Calculated properties

Compound & Symmetry & Functional & Remark & Net moment [μB/atom] \\
\hline
TaNi2Ru & Cmcm & DFT-PBEsol & - & 0.0 \\
monoclinic In₄Sc₆CuAg₄Li₅O₂₀ & C2/m & DFT-r2SCAN & - & 0.0 \\
Cd4Al6O13 & Iba2 & DFT-r2SCAN & - & 0.0 \\
monoclinic Fe₈Sr₃NaAs₈ & C2/m & DFT-r2SCAN & - & 0.0 \\
tetragonal Zr₃Hf₂Ge₅ & I4/mmm & DFT-r2SCAN & - & 0.0 \\
Ruddlesden–Popper Fe₂Sr₃O₅F₂ & - & r2SCAN+U & - & 0.0 \\
monoclinic ZnSbO₃F & Cm & r2SCAN+rVV10 & - & 0.0 \\
cubic Mn₂WTa & Fm3̄m & DFT-PBEsol & - & 0.0 \\
tetragonal NbScC₂ & I4₁/amd & DFT-r2SCAN & - & 0.0 \\
rhombohedral PtGe₂₃N₃₂ & R3̄m & r2SCANh & - & 0.0 \\
Ta10Te5Se13 & Cm & r2SCAN+rVV10 & - & 0.0 \\
cubic Lu₂Pb₂O₇ & Fd3̄m & DFT-r2SCAN & - & 0.0 \\
H-phase Ti₂CS & - & DFT-r2SCAN & - & 0.0 \\
triclinic Ga₃MnO₆ & P1̄ & DFT-r2SCAN & - & 0.0 \\
trigonal Mg₁₅Te₄Se₁₁ & P3̄m1 & DFT-r2SCAN & - & 0.0 \\
triclinic Ga₁₅V₄₇TiBC₁₆ & P1 & DFT-r2SCAN & - & 0.0 \\
rhombohedral NbNaN₂ & R3̄m & DFT-r2SCAN & - & 0.0 \\
orthorhombic BiPb₂Sr & Cmcm & r2SCAN+rVV10 & - & 0.0 \\
Pd3CuAs8 & R-3 & r2SCAN+rVV10 & - & 0.0 \\
monoclinic Mg₃Ca₂H₂Si₂O₈ & P2₁/c & DFT-r2SCAN & - & 0.0 \\
rhombohedral Nb₂Ta₃Co₂Ba₇O₂₁ & R3̄m & DFT-r2SCAN & - & 0.0 \\
Co3Mn2O8 & Imm2 & r2SCAN+U & - & 0.2 \\
Ti9Ru15Ge8 & Amm2 & DFT-r2SCAN & - & 0.0 \\
Si8Sb3As8 & P-3 & r2SCAN+D4 & - & 0.0 \\
monoclinic ZrY₂CaS₆ & C2/m & r2SCAN+rVV10 & - & 0.0 \\
hexagonal Ga₁₆CdY₇ & P6/mmm & DFT-r2SCAN & - & 0.0 \\
trigonal Bi₇Se₁₁ & P3m1 & r2SCAN+rVV10 & - & 0.0 \\
monoclinic Bi₇RuO₃₂N₈ & P2 & r2SCAN+rVV10 & - & 0.0 \\
monoclinic CdCa₂O₃ & C2/c & DFT-r2SCAN & - & 0.0 \\
Cu4Al5Si4O18 & Pm & r2SCAN+U+rVV10 & the magnetic order is undecided & 0.0 \\
tetragonal Cu₂AgSbSe₄ & I4̄2m & r2SCAN+rVV10 & - & 0.0 \\
orthorhombic MoNb₂SiTe₆ & Pnma & optB86b-vdW & - & 0.0 \\